Computed values

formula	symmetry	theory	volume [Å^3/atom]
CoNiPd2	P-6m2	SOGGA	12.6